{"formula": "Ca2BiF", "sg": "P2_1/c", "case": "(110) facet, film thickness 10.6 Å", "xc": "r2SCAN+D3(BJ)-ATM", "EA [eV]": 2.80}